Calculated properties

Q: What does BEEF-vdW give for IrMn (P4/mmm)?
A: The calculated band gap is 0.00 eV.

Task: estimate the r²SCAN result for tetragonal scheelite bismuth vanadate ((001) biaxial strain, ε = +0.8%).
Answer: hole mass (harmonic mean over directions) 1.152 m_e, energy relative to the unstrained cell 1.143 meV/atom and mean in-plane stress, positive in tension 1.784 GPa